SiH(NMe2)3 adsorbed on hydroxylated monoclinic HfO2(-111), with 2.3 terminal OH, 2.3 bridging OH and 2.3 H2O per nm², adsorbed without dissociation, 0.76/nm² | r2SCAN+rVV10 | closest bonding distance of adsorbate H to surface Hf: 2.59 Å | shortest O-H···N hydrogen bond length, from surface H to acceptor N: 1.77 Å | largest Si-N bond length change upon adsorption: 0.032 Å | largest C-N bond length change upon adsorption: 0.021 Å